DFT results

LAK on r²SCAN geometries run on a-InGaZnO4 obtained at a quenching rate of 270 K ps⁻¹, O atom (bonded to 3 Ga; 2.77 Å from the defect) at an O vacancy holding one H (charge +1; as H on metal; the missing O was bonded to 1 In, 1 Ga and 2 Zn; nearest metals Ga at 1.9 Å, Zn at 2.4 Å, Zn at 2.5 Å, In at 2.8 Å and Ga at 3.3 Å) (remark: such values missed their lab check; a learned potential made the glass) finished: quadrupole coupling C_Q of ¹⁷O = 4.64 MHz